| crystal | symmetry | theory | remark | result |
|---|---|---|---|---|
| rhombohedral AgF$_3$Ni | R$\bar{3}$ | r2SCAN+U | - | 4d orbital population per Ag atom (occupied states) 9.9; DOS-weighted average of E − E$_{VBM}$ over occupied Ag 4d states -0.94 eV; 3d orbital population per Ni atom (occupied states) 8.1; DOS-weighted average of E − E$_{VBM}$ over occupied Ni 3d states -2.52 eV; 2p orbital population per F atom (occupied states) 5.7; DOS-weighted average of E − E$_{VBM}$ over occupied F 2p states -4.01 eV |
| trigonal Ag$_2$Al$_2$Ga$_4$Mg$_3$ | P$\bar{3}$m1 | r2SCAN meta-GGA | metallic, and in good metals electrons carry most of the heat | bulk modulus divided by modulus of rigidity 2.30; compressional wave velocity 4.66 km/s; shear wave velocity 2.45 km/s; average speed of sound 2.74 km/s; θ$_{Debye}$ 307 K; theoretical minimum κ$_L$ 0.75 W/(m·K) |